Compound; Symmetry; System; Theory; Result
Ca4F5H3; P-43m, #215; -; HSE06+BSE; "binding energy E_b of the lowest-energy direct exciton 1.842 eV; excitation energy of the lowest-lying bright excitonic state 5.000 eV; refractive index at 589 nm including excitonic effects 1.760"
2H-CuO2Y; P63/mmc, #194; P = 10 GPa; HSE06+BSE; "binding energy E_b of the lowest-energy direct exciton 0.760 eV; refractive index at 589 nm including excitonic effects 2.401"
Cs2O5Se2; P1, #1; -; HSE06+BSE; "binding energy E_b of the lowest-energy direct exciton 2.457 eV; excitation energy of the lowest-lying bright excitonic state 2.751 eV; refractive index at 589 nm including excitonic effects 1.764"
alpha-BaHfO8P2; -; +1.5% strain along [001], no Poisson relaxation; HSE06+BSE; "binding energy E_b of the lowest-energy direct exciton 1.366 eV; excitation energy of the lowest-lying bright excitonic state 5.650 eV; refractive index at 589 nm including excitonic effects 1.772"